First-principles data

ordered Al1.5Ga0.5O3 in R-3, R-3 order with 29% unlike pairs; rSCAN (remark: doubtful: it includes the strain energy of another functional's geometry); energy difference ΔE with respect to the R3 ordered configuration: 1.294 meV/atom